{"formula": "trigonal MgZnO₂", "sg": "P3m1", "case": "point defect V_Zn⁰ (site 1 of 3), 36-atom cell, from the pure elements", "xc": "PET-OMat-S (machine-learned potential)", "defect formation enthalpy ΔH_f [eV]": 5.33}
{"formula": "cubic TiNbRu₂", "sg": "Fm-3m", "case": "point defect V_Nb⁰, 32-atom cell, from the pure elements", "xc": "r²SCAN", "remark": "doubtful: it includes the strain energy of another functional's geometry", "defect formation enthalpy ΔH_f [eV]": 0.74}
{"formula": "Pb4TeSe3", "sg": "Pm-3m", "case": "neutral H interstitial, 32-atom cell, from the pure elements", "xc": "r²SCAN", "remark": "doubtful: it includes the strain energy of another functional's geometry", "defect formation enthalpy ΔH_f [eV]": 1.56}
{"formula": "monoclinic GeSi₂", "sg": "C2/m", "case": "point defect V_Si⁰ (next to 2 Ge and 2 Si), under -3% of biaxial strain in the (001) plane ({311} on the underlying cubic axes), 36-atom cell, Ge-rich", "xc": "PBE+D3(BJ)", "remark": "doubtful: it includes the strain energy of another functional's geometry", "defect formation enthalpy ΔH_f [eV]": 2.24}
{"formula": "niobium gallium carbide MAX phase", "case": "point defect V_C⁰, 32-atom cell, from the pure elements", "xc": "GGA-PBEsol", "remark": "doubtful", "defect formation enthalpy ΔH_f [eV]": 2.73}
{"formula": "wurtzite AlN", "sg": "P63mc", "case": "neutral Al interstitial, 48-atom cell, Al-rich", "xc": "GGA-PBEsol", "defect formation enthalpy ΔH_f [eV]": 9.35}
{"formula": "In4Ga3AlN8", "sg": "P3m1", "case": "neutral In interstitial, 48-atom cell, from the pure elements", "xc": "LDA", "remark": "doubtful: it includes the strain energy of another functional's geometry", "defect formation enthalpy ΔH_f [eV]": 5.13}
{"formula": "ZrTa5C6", "sg": "P-3m1", "case": "neutral Zr vacancy, 48-atom cell, from the pure elements", "xc": "r2SCAN+D3(BJ)", "defect formation enthalpy ΔH_f [eV]": 6.14}
{"formula": "rhombohedral YSc₂InN₄", "sg": "R3m", "case": "point defect V_N⁰ (next to 3 In and 3 Y), 32-atom cell, from the pure elements", "xc": "MACE-MPA-0 (machine-learned potential)", "defect formation enthalpy ΔH_f [eV]": 1.95}
{"formula": "rhombohedral TiSiC₂", "sg": "R3m", "case": "point defect C_Si⁰, 28-atom cell, from the pure elements", "xc": "RPBE", "remark": "doubtful: it includes the strain energy of another functional's geometry", "defect formation enthalpy ΔH_f [eV]": 4.13}
{"formula": "rhombohedral GaAlP₂", "sg": "R3m", "case": "point defect Al_P⁰ (next to 1 Al and 3 Ga), 28-atom cell, from the pure elements", "xc": "LDA", "remark": "doubtful: it includes the strain energy of another functional's geometry", "defect formation enthalpy ΔH_f [eV]": 3.47}
{"formula": "zinc-blende gallium monophosphide", "sg": "F-43m", "case": "point defect Oᵢ⁰, 32-atom cell, Ga-rich", "xc": "MACE-MPA-0+D3(BJ) (machine-learned potential)", "defect formation enthalpy ΔH_f [eV]": -1.23}
{"formula": "orthorhombic SnGe₃", "sg": "Fmm2", "case": "point defect Sn_Ge⁰ (next to 2 Ge and 2 Sn), 32-atom cell, Sn-rich", "xc": "GGA-PBEsol", "defect formation enthalpy ΔH_f [eV]": 0.36}
{"formula": "rhombohedral Ga₃AlO₆", "sg": "R3", "case": "point defect Al_Ga⁰ (site 1 of 3), 40-atom cell, from the pure elements", "xc": "MACE-MPA-0 (machine-learned potential)", "defect formation enthalpy ΔH_f [eV]": -2.81}
{"formula": "monoclinic BeCd₄Zn₃Te₈", "sg": "Pm", "case": "point defect V_Zn⁰ (site 1 of 3), 32-atom cell, from the pure elements", "xc": "PET-OMAD-S (machine-learned potential)", "defect formation enthalpy ΔH_f [eV]": 2.01}
{"formula": "hexagonal WMoTe₄", "sg": "P-6m2", "case": "point defect Fᵢ⁰, 24-atom cell, from the pure elements", "xc": "LDA", "remark": "doubtful: it includes the strain energy of another functional's geometry", "defect formation enthalpy ΔH_f [eV]": -1.71}
{"formula": "monoclinic Mo₄Se₅S₃", "sg": "Cm", "case": "point defect V_Se⁰ (site 5 of 5), 24-atom cell, from the pure elements", "xc": "PET-OMat-S (machine-learned potential)", "remark": "doubtful: it includes the strain energy of another functional's geometry", "defect formation enthalpy ΔH_f [eV]": 2.71}
{"formula": "trigonal MoSi₄C₅", "sg": "P3m1", "case": "point defect V_C⁰ (site 3 of 5), 40-atom cell, from the pure elements", "xc": "MACE-MPA-0 (machine-learned potential)", "defect formation enthalpy ΔH_f [eV]": 3.07}
{"formula": "tetragonal Fe₂B (iron hemiboride)", "sg": "I4/mcm", "case": "point defect V_B⁰, 24-atom cell, B-rich", "xc": "GGA-PBEsol", "defect formation enthalpy ΔH_f [eV]": 1.92}
{"formula": "orthorhombic Al₂SeS", "sg": "Pmn2₁", "case": "point defect Se_S⁰, 32-atom cell, from the pure elements", "xc": "PBEsol+D3(BJ)", "remark": "doubtful: it includes the strain energy of another functional's geometry", "defect formation enthalpy ΔH_f [eV]": 0.61}
{"formula": "orthorhombic NbW₂MoSe₈", "sg": "Pmm2", "case": "point defect Se_W⁰ (site 1 of 2), 24-atom cell, from the pure elements", "xc": "LDA", "remark": "doubtful: it includes the strain energy of another functional's geometry", "defect formation enthalpy ΔH_f [eV]": 3.62}
{"formula": "tetragonal HfSi₅N₈", "sg": "I-4", "case": "point defect V_Si⁰ (site 1 of 2), 28-atom cell, from the pure elements", "xc": "GGA-PBEsol", "remark": "doubtful", "defect formation enthalpy ΔH_f [eV]": 7.94}
{"formula": "trigonal HfTi₂Si₃C₆", "sg": "P31m", "case": "point defect V_Ti⁰, 36-atom cell, from the pure elements", "xc": "r²SCAN", "defect formation enthalpy ΔH_f [eV]": 7.86}
{"formula": "SnGeO4", "sg": "P21/c", "case": "neutral O vacancy (next to 1 Ge and 2 Sn), 24-atom cell, from the pure elements", "xc": "TPSS", "remark": "doubtful: it includes the strain energy of another functional's geometry", "defect formation enthalpy ΔH_f [eV]": 3.68}